Calculated properties

When Ba7BiSe5 (Cmcm) is calculated with r2SCAN+rVV10, the PDOS(EF) of barium 5d orbitals per eV per atom of Ba is 0.18, the PDOS(EF) of bismuth 6s orbitals per eV per atom of Bi is 0.004, the PDOS(EF) of bismuth 6p orbitals per eV per atom of Bi is 0.057 and the PDOS(EF) of selenium 4p orbitals per eV per atom of Se is 0.011.
When AgSn₄Te₅ (I4/mmm) is calculated with r2SCAN+rVV10, the PDOS(EF) of silver 4d orbitals per eV per atom of Ag is 0.23, the PDOS(EF) of tin 5s orbitals per eV per atom of Sn is 0.17, the PDOS(EF) of tin 5p orbitals per eV per atom of Sn is 0.16, the PDOS(EF) of tellurium 5s orbitals per eV per atom of Te is 0.017 and the PDOS(EF) of tellurium 5p orbitals per eV per atom of Te is 0.49.
When Fe₃AuN (Pm3̄m) is calculated with r2SCAN, the PDOS(EF) of iron 3d orbitals per eV per atom of Fe is 0.69, the PDOS(EF) of gold 5d orbitals per eV per atom of Au is 0.065 and the PDOS(EF) of nitrogen 2p orbitals per eV per atom of N is 0.074.
We ran r2SCAN on Zr₃AlC₂ MAX phase (P6₃/mmc) and found that its PDOS(EF) of zirconium 4d orbitals per eV per atom of Zr is 0.40, its PDOS(EF) of aluminum 3p orbitals per eV per atom of Al is 0.20 and its PDOS(EF) of carbon 2p orbitals per eV per atom of C is 0.045.
We ran r2SCAN on BiRhTe (Pmn2₁) and found that its PDOS(EF) of bismuth 6s orbitals per eV per atom of Bi is 0.031, its PDOS(EF) of bismuth 6p orbitals per eV per atom of Bi is 0.13, its PDOS(EF) of rhodium 4d orbitals per eV per atom of Rh is 0.26, its PDOS(EF) of tellurium 5s orbitals per eV per atom of Te is 0.029 and its PDOS(EF) of tellurium 5p orbitals per eV per atom of Te is 0.20.
We ran r2SCAN on La₂Pd₄GeAs₃ (P4̄m2) and found that its PDOS(EF) of arsenic 4p orbitals per eV per atom of As is 0.35.
We ran r2SCAN+rVV10 on Y₄BBr₆ (C2/c) and found that its PDOS(EF) of yttrium 4d orbitals per eV per atom of Y is 0.74, its PDOS(EF) of boron 2p orbitals per eV per atom of B is 0.044 and its PDOS(EF) of bromine 4p orbitals per eV per atom of Br is 0.031.
We ran r2SCAN on Ti2TaP2 (P4/mbm) and found that its PDOS(EF) of titanium 3d orbitals per eV per atom of Ti is 0.73, its PDOS(EF) of tantalum 5d orbitals per eV per atom of Ta is 0.87 and its PDOS(EF) of phosphorus 3p orbitals per eV per atom of P is 0.12.
When MnTi5N6 (C2/m) is calculated with r2SCAN, the PDOS(EF) of manganese 3d orbitals per eV per atom of Mn is 0.23, the PDOS(EF) of titanium 3d orbitals per eV per atom of Ti is 0.73 and the PDOS(EF) of nitrogen 2p orbitals per eV per atom of N is 0.11.
We ran r2SCAN+rVV10 on Y₃As₂ (P3̄m1) and found that its PDOS(EF) of yttrium 4d orbitals per eV per atom of Y is 0.65, its PDOS(EF) of arsenic 4s orbitals per eV per atom of As is 0.003 and its PDOS(EF) of arsenic 4p orbitals per eV per atom of As is 0.045.
We ran r2SCAN on Zr₁₂TaIn₃ (P4/mmm) and found that its PDOS(EF) of zirconium 4d orbitals per eV per atom of Zr is 0.92, its PDOS(EF) of tantalum 5d orbitals per eV per atom of Ta is 1.05, its PDOS(EF) of indium 5s orbitals per eV per atom of In is 0.025 and its PDOS(EF) of indium 5p orbitals per eV per atom of In is 0.27.
When TiV₆W (Amm2) is calculated with r2SCAN, the PDOS(EF) of titanium 3d orbitals per eV per atom of Ti is 0.94, the PDOS(EF) of vanadium 3d orbitals per eV per atom of V is 1.16 and the PDOS(EF) of tungsten 5d orbitals per eV per atom of W is 0.49.
We ran r2SCAN on Fe2Zn (P-3m1) and found that its PDOS(EF) of iron 3d orbitals per eV per atom of Fe is 0.59 and its PDOS(EF) of zinc 3d orbitals per eV per atom of Zn is 0.018.
When Ir₂CrAl (I4/mmm) is calculated with r2SCAN, the PDOS(EF) of iridium 5d orbitals per eV per atom of Ir is 0.39, the PDOS(EF) of chromium 3d orbitals per eV per atom of Cr is 0.63 and the PDOS(EF) of aluminum 3p orbitals per eV per atom of Al is 0.10.
When Ni₈Ru (I4/mmm) is calculated with r2SCAN, the PDOS(EF) of nickel 3d orbitals per eV per atom of Ni is 0.73 and the PDOS(EF) of ruthenium 4d orbitals per eV per atom of Ru is 0.43.
We ran r2SCAN on Y₂CoCu₃Ga₄ (P4̄m2) and found that its PDOS(EF) of yttrium 4d orbitals per eV per atom of Y is 0.68, its PDOS(EF) of cobalt 3d orbitals per eV per atom of Co is 0.53, its PDOS(EF) of copper 3d orbitals per eV per atom of Cu is 0.096, its PDOS(EF) of gallium 4s orbitals per eV per atom of Ga is 0.030 and its PDOS(EF) of gallium 4p orbitals per eV per atom of Ga is 0.34.
We ran r2SCAN on HfPd₂Au₄ (C2/m) and found that its PDOS(EF) of hafnium 5d orbitals per eV per atom of Hf is 0.80, its PDOS(EF) of palladium 4d orbitals per eV per atom of Pd is 0.25 and its PDOS(EF) of gold 5d orbitals per eV per atom of Au is 0.090.
We ran r2SCAN on Ni8GaAs2 (C2/m) and found that its PDOS(EF) of nickel 3d orbitals per eV per atom of Ni is 0.75, its PDOS(EF) of gallium 4s orbitals per eV per atom of Ga is 0.051, its PDOS(EF) of gallium 4p orbitals per eV per atom of Ga is 0.21, its PDOS(EF) of arsenic 4s orbitals per eV per atom of As is 0.060 and its PDOS(EF) of arsenic 4p orbitals per eV per atom of As is 0.32.
When Y₃Zn₈Ga₃ (Immm) is calculated with r2SCAN, the PDOS(EF) of yttrium 4d orbitals per eV per atom of Y is 0.84, the PDOS(EF) of zinc 3d orbitals per eV per atom of Zn is 0.011, the PDOS(EF) of gallium 4s orbitals per eV per atom of Ga is 0.039 and the PDOS(EF) of gallium 4p orbitals per eV per atom of Ga is 0.25.
When BaGeP (Pmma) is calculated with r2SCAN+rVV10, the PDOS(EF) of barium 5d orbitals per eV per atom of Ba is 0.23, the PDOS(EF) of germanium 4s orbitals per eV per atom of Ge is 0.031, the PDOS(EF) of germanium 4p orbitals per eV per atom of Ge is 0.35 and the PDOS(EF) of phosphorus 3p orbitals per eV per atom of P is 0.38.
When K8In11 (R-3c) is calculated with r2SCAN, the PDOS(EF) of indium 5s orbitals per eV per atom of In is 0.053 and the PDOS(EF) of indium 5p orbitals per eV per atom of In is 0.53.
When YIr₄Ga₆ (P6̄m2) is calculated with r2SCAN, the PDOS(EF) of yttrium 4d orbitals per eV per atom of Y is 0.58, the PDOS(EF) of iridium 5d orbitals per eV per atom of Ir is 0.40, the PDOS(EF) of gallium 4s orbitals per eV per atom of Ga is 0.047 and the PDOS(EF) of gallium 4p orbitals per eV per atom of Ga is 0.28.
We ran r2SCAN on Y₂Pt₄AgGa₃ (P4̄m2) and found that its PDOS(EF) of yttrium 4d orbitals per eV per atom of Y is 0.65, its PDOS(EF) of platinum 5d orbitals per eV per atom of Pt is 0.19, its PDOS(EF) of silver 4d orbitals per eV per atom of Ag is 0.070, its PDOS(EF) of gallium 4s orbitals per eV per atom of Ga is 0.063 and its PDOS(EF) of gallium 4p orbitals per eV per atom of Ga is 0.41.
When Hf₄InGeC₂ (P6̄m2) is calculated with r2SCAN, the PDOS(EF) of hafnium 5d orbitals per eV per atom of Hf is 0.49, the PDOS(EF) of indium 5s orbitals per eV per atom of In is 0.023, the PDOS(EF) of indium 5p orbitals per eV per atom of In is 0.16, the PDOS(EF) of germanium 4s orbitals per eV per atom of Ge is 0.029, the PDOS(EF) of germanium 4p orbitals per eV per atom of Ge is 0.34 and the PDOS(EF) of carbon 2p orbitals per eV per atom of C is 0.057.
When Ta₆Mo₅Co (Immm) is calculated with r2SCAN, the PDOS(EF) of tantalum 5d orbitals per eV per atom of Ta is 0.33, the PDOS(EF) of molybdenum 4d orbitals per eV per atom of Mo is 0.60 and the PDOS(EF) of cobalt 3d orbitals per eV per atom of Co is 0.52.
When MnCuGa (P63/mmc) is calculated with r2SCAN, the PDOS(EF) of manganese 3d orbitals per eV per atom of Mn is 0.38, the PDOS(EF) of copper 3d orbitals per eV per atom of Cu is 0.081, the PDOS(EF) of gallium 4s orbitals per eV per atom of Ga is 0.034 and the PDOS(EF) of gallium 4p orbitals per eV per atom of Ga is 0.26.
We ran r2SCAN on ErNiGe₂ (Cmcm) and found that its PDOS(EF) of erbium 5d orbitals per eV per atom of Er is 0.43, its PDOS(EF) of nickel 3d orbitals per eV per atom of Ni is 0.43, its PDOS(EF) of germanium 4s orbitals per eV per atom of Ge is 0.056 and its PDOS(EF) of germanium 4p orbitals per eV per atom of Ge is 0.21.
We ran r2SCAN on Zr4IrGa (I422) and found that its PDOS(EF) of zirconium 4d orbitals per eV per atom of Zr is 0.82, its PDOS(EF) of iridium 5d orbitals per eV per atom of Ir is 0.36, its PDOS(EF) of gallium 4s orbitals per eV per atom of Ga is 0.044 and its PDOS(EF) of gallium 4p orbitals per eV per atom of Ga is 0.16.
We ran r2SCAN on La₄Pd₁₂Si (Im3̄m) and found that its PDOS(EF) of lanthanum 5d orbitals per eV per atom of La is 0.22, its PDOS(EF) of lanthanum 4f orbitals per eV per atom of La is 0.035, its PDOS(EF) of palladium 4d orbitals per eV per atom of Pd is 0.11 and its PDOS(EF) of silicon 3p orbitals per eV per atom of Si is 0.69.
We ran r2SCAN on Hf4MoS (C2/m) and found that its PDOS(EF) of hafnium 5d orbitals per eV per atom of Hf is 0.64, its PDOS(EF) of molybdenum 4d orbitals per eV per atom of Mo is 0.27 and its PDOS(EF) of sulfur 3p orbitals per eV per atom of S is 0.049.
When NbNi₂TeSe₂ (P2₁/m) is calculated with r2SCAN+rVV10, the PDOS(EF) of nickel 3d orbitals per eV per atom of Ni is 0.72, the PDOS(EF) of niobium 4d orbitals per eV per atom of Nb is 0.42, the PDOS(EF) of tellurium 5s orbitals per eV per atom of Te is 0.008, the PDOS(EF) of tellurium 5p orbitals per eV per atom of Te is 0.36 and the PDOS(EF) of selenium 4p orbitals per eV per atom of Se is 0.30.
When HfNiIrPt (Pmmm) is calculated with r2SCAN, the PDOS(EF) of hafnium 5d orbitals per eV per atom of Hf is 0.10, the PDOS(EF) of nickel 3d orbitals per eV per atom of Ni is 0.62, the PDOS(EF) of iridium 5d orbitals per eV per atom of Ir is 0.39 and the PDOS(EF) of platinum 5d orbitals per eV per atom of Pt is 0.24.